DFT results

crystal, space group, case, method, remark, result, measured
RbMgAgTe2, -, "(100) film, about 9 Å thick, with S for the outermost Te", PBEsol+D3, -, calculated smallest direct gap 1.084 eV, -
Li2O (lithium oxide), #62, "(010) face, d_slab = 9.3 Å", r2SCAN+rVV10, -, calculated smallest direct gap 3.009 eV, -
Pb3Sn2Se2Te3, #160, -, DFT-HSE06, -, calculated smallest direct gap 0.602 eV, -
Y4AlCl5(010) slab, #12, d_slab = 7.5 Å, DFT-HSE06, -, calculated smallest direct gap 0.395 eV, -
SnSe (tin selenide), #11, "nanosheet, 2 layers thick", DFT-HSE06, "doubtful: the cells may differ in a second way, such as a distortion that only some of them made, so their differences needn't come from the stated change", calculated smallest direct gap 1.696 eV; hole mass (harmonic mean over directions) 0.228 m_e, "bulk SnSe (orthorhombic, Pnma): smallest direct gap 1.2 eV (300 K)"
K2Pd3Te4, Fmmm, "(001) surface, 6.7 Å film", HSEsol, -, calculated smallest direct gap 1.508 eV, -
SrMg2H6, #162, -, DFT-HSE06, -, calculated smallest direct gap 4.027 eV, -
RbScTe2(11-20) slab, #194, d_slab = 6.4 Å, DFT-HSE06, -, calculated smallest direct gap 1.713 eV, -
BSe, P-3m1, "sheet, 2 layers", r2SCAN+D4, doubtful: the cell may not be fully relaxed, calculated smallest direct gap 3.300 eV, -
FrZnBi, -, "(11-20) film, about 9 Å thick, with As for the outermost Bi", DFT-HSE06, -, calculated smallest direct gap 1.474 eV, -
Ga2Al3As2Sb3(11-20) slab, #160, d_slab = 8.4 Å, DFT-HSE06, -, calculated smallest direct gap 1.833 eV, -
Ga3Al2P4Sb, #8, -, DFT (LDA), -, calculated smallest direct gap 1.016 eV, -
corundum-type gallium oxide(0001) slab, -, d_slab = 6.7 Å, HSE06@PBE, -, calculated smallest direct gap 4.812 eV, "bulk Ga2O3 (corundum, R-3c): smallest direct gap 5.32 eV"
HfGeO4 (hafnium germanate), #65, -, DFT-r2SCAN, -, calculated smallest direct gap 2.259 eV, -
Rb2CdZn2S4, C2/m, -, DFT-HSE06, -, calculated smallest direct gap 2.849 eV, -
ordered CdS0.6Te0.4(100) slab, #44, d_slab = 4.3 Å, DFT-HSE06, -, calculated smallest direct gap 2.967 eV, -
LiBeN, #14, -, DFT-HSE06, -, calculated smallest direct gap 4.185 eV, -
ordered Mg0.5Cd0.5S(010) slab, #33, d_slab = 4.1 Å, DFT-HSE06, -, calculated smallest direct gap 4.015 eV, -
ordered Cd0.5Hg0.5Te, -, "(001)-oriented slab, film thickness ~12 Å, plane indexed on the ordered lattice", DFT-HSE06, -, calculated smallest direct gap 1.508 eV, -
Sr2Sc2O5(010) slab, #12, d_slab = 4.1 Å, DFT-HSE06, -, calculated smallest direct gap 4.002 eV, -
LiH2N, #15, -, rVV10, -, calculated smallest direct gap 2.382 eV, -
Fr4RbBr5, Immm, "(010) surface, 7.3 Å film", DFT-HSE06, -, calculated smallest direct gap 5.032 eV, -
Sc2O2ClBr, Pmm2, "sheet, 1 layer", evGW0@r2SCAN, -, calculated smallest direct gap 7.825 eV, -
B4CO4(110) slab, #82, d_slab = 16.1 Å, DFT-PBEsol, -, calculated smallest direct gap 4.670 eV, -